{"compound": "three-coordinate oxygen vacancy neighboring tantalum and yttrium in the polar HfO2 polymorph at a relative chemical potential Δμ(O) of −2 eV", "method": "VASP (PBEsol, Makov-Payne)", "energy depth of the first captured electron [eV]": 2.07, "lattice relaxation energy for the first electron [eV]": 0.928, "effective U [eV]": 0.565, "Eb [eV]": 0.0944}